c-Si, Zn_Si–C_Si complex, charge -1, spin 1/2, about Cs symmetry, nucleus: Si with 4 Si at 2.36 to 2.38 Å, 3.9 Å from the atom with the most spin, mean of 2 alike; PBEsol on HSE06 geometries; local spin population from Voronoi analysis 0.030 electrons
4H-CSi, Co_Si, 4H polytype, charge -2, spin 3/2, on the hexagonal site of Si, about C3v symmetry, nucleus: Si with 4 C at 1.82 to 1.91 Å, 3.07 Å from the atom with the most spin, mean of 6 alike; PBEsol on HSE06 geometries; local spin population from Voronoi analysis 0.022 electrons